First-principles data

An isolated sheet of PoHgSe₂ (No. 12) (1L nanosheet) was studied in HSE06+D3, where its E_vac − E_CBM equals 3.6 eV. Within GGA-PBEsol, Hf3TiV2Si4Ge2 (Pmm2) is found to have an average bond length from Hf to its 12 closest atoms of 2.869 Å. A neutral Cu-on-N antisite in Zr4CuC2N (R-3m) (32-atom cell, from the pure elements) was studied in GGA-PBEsol, where its E_form equals 5.4 eV. Ge₆TeSe₅ (No. 8) was studied in r2SCAN meta-GGA, where its formation energy per atom equals -0.1 eV/atom. A neutral Ag-on-Y antisite in YAg5 (F-43m) (24-atom cell, Ag-rich) was studied in HSE06 hybrid DFT (remark: doubtful: it includes the strain energy of another functional's geometry), where its E_form equals 1.0 eV. Within r²SCAN+SOC, a neutral vacancy on the Si sublattice (site 4 of 5) in SnSi₅C₂Ge₄ (No. 1) (periodic cell with 24 atoms) is found to have an electronic density of states near the Fermi level (within about 0.4 eV) of 0.129 states/eV per atom. The (110) surface of Ni4CuSn (C2/m) (13.0 Å film) was studied in BEEF-vdW, where its electronic density of states near the Fermi level (within about 0.2 eV) equals 1.077 states/eV per atom. A neutral vacancy on the Mg sublattice (site 4 of 5) in CaMg₁₄Hf (No. 123) (32-atom supercell, referenced to the pure elements) was studied in HSE06 hybrid DFT (remark: doubtful: it includes the strain energy of another functional's geometry), where its E_form equals 1.4 eV. Within r2SCAN meta-GGA, Sr₂Ca₂Pt₂Pd (No. 160) is found to have a formation energy per atom of -0.8 eV/atom. A neutral C interstitial in YGa6Al (P4/mmm) (64-atom cell) was studied in DFT-LDA, where its electronic density of states near the Fermi level (within about 0.4 eV) equals 0.391 states/eV per atom. The (110) surface of AgBi2F8 (C2/m) (3.5 Å film) was studied in GGA-PBEsol, where its average distance from each atom to its closest neighbor equals 2.139 Å, its distance between the top and bottom atomic planes of the slab equals 2.667 Å and its shortest interatomic distance equals 2.068 Å. A neutral vacancy on the Te sublattice (next to 3 Cd and 1 Hg) in ordered Cd₀.₆Hg₀.₄Te (No. 8) (30-atom supercell, referenced to the pure elements) was studied in HSE06 hybrid DFT, where its E_form equals 2.1 eV. Within r²SCAN+D3(BJ), an isolated sheet of La₂GeI₂ (No. 164) (thickness of 3 layers) is found to have an E_vac − E_CBM of 4.5 eV. An I-for-Te substitution (site 2 of 2) in Y₃SnTe₂ (No. 15) (sublattice concentration 1/12) was studied in optB88-vdW (remark: doubtful: it includes the strain energy of another functional's geometry), where its substitutional energy equals 1.0 eV. A Re-for-Pt substitution in PtTe (No. 166) (sublattice concentration 1/14) was studied in HSE06 hybrid DFT, where its electronic density of states near the Fermi level (within about 0.4 eV) equals 0.378 states/eV per atom. Within DFT-LDA, a neutral vacancy on the Ba sublattice (16-fold site) in Ba₄SrGaAl₅ (No. 187) (44-atom supercell, referenced to the pure elements) (remark: doubtful: it includes the strain energy of another functional's geometry) is found to have an E_form of 2.0 eV. Within r²SCAN+D3(BJ)-ATM, a Na-for-Sr substitution in SrSiO₃ (No. 221) (sublattice concentration 1/8) is found to have a substitutional energy of 4.4 eV. Within MACE-MPA-0 (machine-learned potential), a neutral W vacancy in a sheet of TaWS3Se (36-atom cell, from the pure elements) is found to have an E_form of 3.7 eV. Within PET-OMat-S (machine-learned potential), In₄AlP₄Sb (No. 119) is found to have a bulk elastic modulus of 56 GPa. NbMo₂Pt (No. 40) was studied in GGA-PBEsol, where its formation energy per atom equals -0.2 eV/atom. an YTi₂Co₃(1 1 0) slab (No. 123) (10.5 Å thick film) was studied in r2SCAN meta-GGA, where its work function equals 3.7 eV. Within HSE03+SOC, SrPtAl6 (P4/mmm) is found to have an electronic density of states near the Fermi level (within about 0.4 eV) of 0.263 states/eV per atom. MnNiS₂O₈ (No. 164) was studied in HSE06 hybrid DFT, where its net magnetization equals 0.6 μB per atom. Within DFT-LDA, a TiW₂NbO₈(0 1 0) slab (No. 35) (6.9 Å thick film) (remark: doubtful: it includes the strain energy of another functional's geometry) is found to have a surface formation energy of 1.5 J/m2. Within TM, Hf₃TiMo₂C₄N₂ (No. 5) (remark: doubtful: the cell and its end members may not have kept one structure) is found to have a Hf₂MoC₂N–Ti₂MoC₂N mixing energy (Imm2 endmembers as reference) of 1.725 meV/atom. An isolated sheet of Sn₂GeSe₆ (No. 12) (thickness of 2 layers) was studied in r²SCAN+D3(BJ), where its calculated minimum vertical band gap equals 0.590 eV. Within HSE06 hybrid DFT, a CaRhP(0 0 1) slab (No. 198) (6.1 Å thick film) (remark: doubtful: it includes the strain energy of another functional's geometry) is found to have a surface formation energy of 1.4 J/m2. an ordered PbSe₀.₆Te₀.₄(0 1 0) slab (No. 71) (6.3 Å thick film) was studied in HSE06 hybrid DFT, where its calculated energy gap equals 1.4 eV. Within r2SCAN meta-GGA, LaAuAl₂ (No. 12) is found to have a calculated energy gap of 0.0 eV. Within HSE06 hybrid DFT, the (101) surface of Ti4IrRh (P4/mmm) (5.8 Å film) is found to have a calculated energy gap of 0.0 eV. Within PBEsol+U, a PuOBr(1 0 0) slab (No. 129) (8.1 Å thick film) (remark: doubtful: it includes the strain energy of another functional's geometry) is found to have a surface formation energy of 0.5 J/m2. Within PET-OMat-S (machine-learned potential), a neutral Se vacancy (3-fold site) in Sb3Se4 (R-3m) (49-atom cell, Se-rich) (remark: doubtful: it includes the strain energy of another functional's geometry) is found to have an E_form of 1.4 eV.